First-principles data

Calculations on an O atom (bonded to 3 Ga at 1.81 to 1.92 Å) in amorphous Ga2O3 (defect-free, quenched sample 4) with HSE06 on r2SCAN geometries (remark: such values missed their lab check; a learned potential made the glass) yield a quadrupole coupling C_Q of ¹⁷O of 6.20 MHz.
With HSE06 + Boltzmann transport with a constant mean free path, we obtain for CaRhSn2 (Cmcm) (r2SCAN structure, axes a < c < b) (remark: the same calculation in r2SCAN missed its lab check) an apparent carrier density from the size of the mean Hall coefficient at 295 K of 2.10 ×10²² cm⁻³ and a Hall mobility at 295 K per nm of mean free path of 1.54 cm²/(V s).
Calculations on substitutional oxygen on the fluorine site in rutile MgF2 with HSE06 (remark: not checked against measurements) yield an emission width at 300 K (hole capture at charge -1) of 0.87 eV.
Calculations on an In atom (bonded to 6 O; 3.63 Å from the defect) at an O vacancy holding one H (charge -1; as H on metal; the missing O was bonded to 1 In and 2 Ga; nearest metals Ga at 2.0 Å, In at 2.1 Å, Ga at 2.2 Å, Ga at 2.6 Å and Ga at 3.4 Å) in amorphous oxide with a metal composition of In:Ga:Zn = 2:3:1 with r2SCAN (remark: not checked against measurements; a learned potential made the glass; it may ionize in a larger cell; metals trap two of the electrons, and in HSE06 such forms are almost never as stable as charge +1; without the cell's charged background, about 0.2 eV higher per unit of positive charge; with the core hole its sign may differ) yield an initial-state In 1s binding-energy shift (relative to its element's mean in the defect-free film) of -0.20 eV and an initial-state In 1s binding-energy shift (relative to the same atom without the defect) of -0.14 eV.
Calculations on the reaction Hf(NEtMe)4 → Hf(NEtMe)3* + NEtMe* (opening one of the surface's Si-Si bonds; Hf(NEtMe)4 = tetrakis(ethylmethylamido)hafnium) on 2×1-reconstructed Si(100) with both atoms of each dimer terminated by one H apiece (1.18 nm² surface unit cell) with r2SCAN+rVV10 (remark: this method missed its lab check on barriers; crowded by its periodic images) yield an activation barrier (from the adsorbed state) of 1.25 eV and a transition-state energy (relative to the separated reactants) of 0.46 eV.
With B3LYP-D4/C-PCM, we obtain for the intermediate in the aqueous cleavage of the Ga-As bond of Ga(OH)2(H2O)-AsH2 (a cluster model of GaAs) by water (no further explicit waters, etchant at 1 mol/L, hydrolysis; at this point: with the bond whole and no new group other than water on the metal) a Ga-As distance (bond to the leaving group) of 2.512 Å.
Calculations on an O atom (bonded to 1 In, 2 Ga and 1 Zn; 3.20 Å from the defect) at an O vacancy (charge +2; the missing O was bonded to 1 In, 1 Ga and 1 Zn; nearest metals Ga at 2.3 Å, In at 2.5 Å, Zn at 2.7 Å, Ga at 2.7 Å and Ga at 3.2 Å) in glassy InGaZnO4 with r2SCAN (remark: such values missed their lab check; a learned potential made the glass) yield a quadrupole coupling C_Q of ¹⁷O of 1.30 MHz and a field-gradient asymmetry η of 0.63.
With HSE06-D3(BJ)//r2SCAN+rVV10, we obtain for the reaction C (adatom) + Si (top layer) → C (top layer) + Si (adatom) (an adatom's exchange into the top layer) on biaxially strained (−3.0%) clean Si(001)-(2×1) (surface cell area 2.22 nm²) (remark: not checked against measurements) a reaction energy of -0.61 eV.
With ωB97M-V/SMD//B3LYP-D4, we obtain for water attack on cluster-modeled SiGe (Ge(SiH3)2F-SiH3) with Ge-Si bond rupture in aqueous solution (associative reaction in pure water with 3 more waters included explicitly) (remark: this method missed its lab check; no saddle was found, so a constrained structure stands in for it) an electronic energy of the first transition state relative to the separated reactants (Ge-O forms) of -13.5 kJ/mol.
Calculations on Co substituting for Al at the Σ3 (111)[1-10] symmetric tilt grain boundary in RhAl with the CsCl structure (one segregated atom for every 0.61 nm² of boundary) with r2SCAN (remark: not checked against measurements) yield a segregation energy from a substitutional site in bulk RhAl (negative if bound) (most stable site) of -0.26 eV.
With detailed balance with unit sticking on optB88-vdW//rev-vdW-DF2, we obtain for HCl adsorbed on the Co/Si-terminated CoSi(100) surface (remark: the same calculation in rev-vdW-DF2 missed its lab check on binding energies) a log10 of the desorption rate constant in s⁻¹ (200 °C) of 10.0, a log10 of the desorption rate constant in s⁻¹ (300 °C) of 10.7 and a log10 of the desorption rate constant in s⁻¹ (400 °C) of 11.2.
With ωB97M-V//ωB97X-D3(BJ), we obtain for the Cl⁻ + SnClI⁺ ion-pair channel of gas-phase SnCl2I under electron impact (remark: not checked against measurements) a thermochemical threshold energy at 0 K of 7.60 eV.
With B2GP-PLYP-D3(BJ)//ωB97X-D3(BJ), we obtain for gaseous MoO(OMe) (name: methoxooxomolybdenum) (remark: not checked against measurements) a vertical ionization energy of 7.66 eV, an adiabatic ionization energy of 7.56 eV, a vertical electron affinity of 0.84 eV, an adiabatic electron affinity of 0.94 eV and an anion vertical detachment energy of 0.94 eV.
Calculations on Ga on Al's site in AlSb (F-43m) (neutral) with r2SCAN yield a distance from Ga to Sb (the 4 nearest Sb) of 2.66 Å and a stretching force constant between Ga and Sb (the 4 nearest Sb) of 4.8 eV/Å².
Calculations on gaseous GeF2Br2 (name: dibromodifluorogermane) with ωB97M-V//ωB97X-D3(BJ) yield a change in the cation's energy on relaxing from the neutral's geometry of -0.52 eV and a change in the anion's energy on relaxing from the neutral's geometry of -1.40 eV.
Calculations on the gas-phase reaction MoF5(OtBu) → MoF5 + OtBu with a collision-limit estimate on PBE0-D3(BJ) (remark: not checked against measurements) yield a log10 of an upper bound on the high-pressure rate constant in s⁻¹ (200 °C) of -10.3, a log10 of an upper bound on the high-pressure rate constant in s⁻¹ (300 °C) of -5.1 and a log10 of an upper bound on the high-pressure rate constant in s⁻¹ (400 °C) of -1.4.